## Ca2MgPt7P3 (I-4m2), neutral Pt-on-P antisite (4-fold site), 26-atom cell
DFT-PBEsol results
average DOS within approximately ±0.4 eV of the Fermi level: 0.362 states/eV per atom

## Zr7C3N4 (Cm), neutral missing zirconium atom (site 1 of 7), supercell of 42 atoms
DFT-PBEsol results
average DOS within approximately ±0.4 eV of the Fermi level: 0.256 states/eV per atom

## rock-salt HfC (Fm-3m), Re substituting for Hf, 1 in 16
vdW-DF-C09 results
average DOS within approximately ±0.4 eV of the Fermi level: 0.270 states/eV per atom

## Ti2In (P6_3/mmc)
DFT-HSE06 results
average DOS within approximately ±0.4 eV of the Fermi level: 0.746 states/eV per atom

## Ti2TaAlC2 (P-3m1)
SCAN results
average DOS within approximately ±0.4 eV of the Fermi level: 0.327 states/eV per atom

## HfPt4Se9Te (P3m1)
HSE06+D3(BJ) results
average DOS within approximately ±0.4 eV of the Fermi level: 0.107 states/eV per atom

## Ti2Sn3Se10 (P-1), antimony-for-tin substitution (site 2 of 2), substituted fraction x = 1/6
r²SCAN+D3(BJ) results
average DOS within approximately ±0.4 eV of the Fermi level: 0.268 states/eV per atom

## LiMgPdSn (F-43m), indium-for-magnesium substitution, doped with 12.5% indium
DFT-PBEsol results
average DOS within approximately ±0.4 eV of the Fermi level: 0.251 states/eV per atom

## LaZn2GeN (Cmcm)
DFT-r2SCAN results
average DOS within approximately ±0.4 eV of the Fermi level: 0.128 states/eV per atom

## SrIrSiGe2 (Fmm2)
DFT-r2SCAN results
average DOS within approximately ±0.4 eV of the Fermi level: 0.351 states/eV per atom
enthalpy of mixing ΔH_mix from the I4mm end members SrIrGe3 and SrIrSi3: 17.28 meV atom⁻¹

## LaAg2Al2 (P4/nmm), neutral missing silver atom (5-fold site), supercell of 40 atoms
r²SCAN+SOC results
average DOS within approximately ±0.4 eV of the Fermi level: 0.549 states/eV per atom

## MgLaSn (I4/mmm), neutral oxygen in an interstitial position, supercell of 30 atoms
MS-B86bl results
remark: doubtful: the average over energy may be far from the value at the Fermi level itself, and can even change the other way
average DOS within approximately ±0.4 eV of the Fermi level: 0.467 states/eV per atom

## Ta2Re4W (C2/m)
DFT-PBEsol results
average DOS within approximately ±0.4 eV of the Fermi level: 0.665 states/eV per atom
enthalpy of mixing ΔH_mix from the C2/m end members Ta2W5 and Ta2Re5: -28.54 meV atom⁻¹

## Sr2TiAlO6 (Fm-3m), Y substituting for Sr, 1 in 8
BLYP results
average DOS within approximately ±0.4 eV of the Fermi level: 0.389 states/eV per atom

## VIr2Se6 (C2/m)
N12 results
average DOS within approximately ±0.4 eV of the Fermi level: 0.594 states/eV per atom

## Ta5VSn2 (P-4m2)
r²SCAN+rVV10 results
average DOS within approximately ±0.4 eV of the Fermi level: 1.005 states/eV per atom